Computed values

Crystal	Space group	Method	Result
BaNb10SiO19	P63	r2SCAN	hole eff. mass (ab plane) 7.8 m_e; hole mass parallel to the c-axis 9.1 m_e
Fr2NaCoH6	P-3m1	r2SCAN with spin–orbit coupling	valence-band split-off energy 0.065 eV; spin-orbit-induced spin splitting in the valence band 0.00 meV; valence-band spin-splitting constant 0.00 eV Å; spin-orbit-induced spin splitting in the conduction band 0.00 meV; spin-splitting coefficient α_CB 0.00 eV Å
Ag5S	Cmmm	r2SCAN	heat of formation 0.0 eV/atom
Zr5AlPb3	P63/mcm	r2SCAN	worst-axis ρ_0λ 39.1 ×10⁻¹⁶ Ω m²
Y4Ni2In5	P2/m	r2SCAN	electron occupation of the 5p subshell per indium atom 2.1; mean energy of the filled indium 5p states measured from the Fermi level -2.35 eV
Mn2NiPt6	Fmmm	r2SCAN	minimum Mn–Pt interatomic distance 2.65 Å; minimum Ni–Pt interatomic distance 2.67 Å
La2Au5Si3	Ibam	r2SCAN	plasma energy 3.45 eV; Fermi-surface rms average of v_F 4.84 ×10⁵ m/s; bulk resistivity × electron mean free path 21.1 ×10⁻¹⁶ Ω m²; minimum plasma energy ħω_p 3.36 eV; maximum plasma frequency 3.55 eV; ρλ product along the best axis 20.3 ×10⁻¹⁶ Ω m²
BiMgNi2O6	R3	r2SCAN+U	main component V_zz of the EFG tensor at Bi 10.3 ×10²¹ V/m²; Bi quadrupolar asymmetry parameter η_Q 0.00; unsigned quadrupole coupling constant (QCC) of Bi 105 MHz; highest Bi NQR frequency 17.5 MHz; main component V_zz of the EFG tensor at Mg 0.76 ×10²¹ V/m²; Mg quadrupolar asymmetry parameter η_Q 0.00